Computed values

the monoclinic Mg3SSe2(010) surface (space group Cc) (18.6-Å-thick slab) was studied in r²SCAN, where its surface energy equals 0.60 J/m2.